Calculated properties

chalcopyrite AGS(110) slab, 8.0 Å film / DFT (PBEsol) / mean distance to the nearest neighbour 2.310 Å / distance between the film's outermost nuclei 7.039 Å / shortest distance between two atoms 2.198 Å